First-principles data

r²SCAN+U gives Ni3B7O13I [F-43c] a mean Bader charge (Ni) of 1.32 e, a mean Bader charge (B) of 2.43 e, a mean Bader charge (O) of -1.58 e and a mean Bader charge (I) of -0.45 e.